[DFT-HSE06] ordered Hf₀.₅Ti₀.₅Cr₃C₂N₂ (No. 2): density of states within about 0.4 eV of the Fermi energy = 0.216 states/eV per atom, E_mix (ref. HfCr₃C₂N₂ and TiCr₃C₂N₂, both C2/m) = 9.450 meV/atom
[r2SCAN+SOC] Mg₃Pd (No. 194), (112̄0) facet, d_slab = 6.9 Å: density of states within about 0.2 eV of the Fermi energy = 0.450 states/eV per atom